Computed values

Within GGA-PBEsol, NbRe5 (No. 65) (remark: doubtful: it includes the strain energy of another functional's geometry) is found to have an E_f of 0.13 eV atom⁻¹.
Within WC, BiSb (No. 194) (remark: doubtful: it includes the strain energy of another functional's geometry) is found to have an E_f of 0.09 eV atom⁻¹.
Within GGA-PBE, Co2AgInAs7 (No. 11) is found to have an E_f of 0.05 eV atom⁻¹.
Within r²SCAN, Pb2ZrTiO6 (No. 107) is found to have an E_f of -2.66 eV atom⁻¹.